Calculated properties

GGA-PBEsol predicts that Sc₃Al₂N₅ (C2/m, no. 12) (+0.75% strain applied along the [100] axis) has a longest Al–X distance (X = first-shell neighbor) of 2.222 angstrom and an average strain perpendicular to the loading direction of -0.138 %. GGA-PBEsol gives GaAl₂ (C2/c, no. 15) (under an applied pressure of 8 GPa) a longest Al–X distance (X = first-shell neighbor) of 2.814 angstrom and a volume change of -8.420 %. GGA-PBEsol predicts that InGaAlSb3 (Imm2) has a longest Al–X distance (X = first-shell neighbor) of 2.679 angstrom. r²SCAN predicts that RuCuAl₄ (Cmmm, no. 65) ((100) in-plane biaxial strain of -1.5%) has a longest Al–X distance (X = first-shell neighbor) of 3.132 angstrom and a strain component in the direction normal to (100) of 1.286 %. GGA-PBE predicts that In₂Al₃As₅ (C2, no. 5) ((001) in-plane biaxial strain of +1%) has a longest Al–X distance (X = first-shell neighbor) of 2.512 angstrom and a strain component in the direction normal to (001) of -0.777 %. r²SCAN gives CdAl4O7 (C2/c) (+2.4% uniaxial strain along [100]) a longest Al–X distance (X = first-shell neighbor) of 1.807 angstrom and an average strain perpendicular to the loading direction of -0.755 %. GGA-PBEsol predicts that Ti₃MoAl₈ (Imm2, no. 44) (-2% strain applied along the [100] axis) has a longest Al–X distance (X = first-shell neighbor) of 2.901 angstrom and an average strain perpendicular to the loading direction of 0.720 %. LDA gives eta2-AlCu (C2/m, no. 12) ((001) in-plane biaxial strain of -1.2%) a longest Al–X distance (X = first-shell neighbor) of 3.061 angstrom and a strain component in the direction normal to (001) of 1.077 %.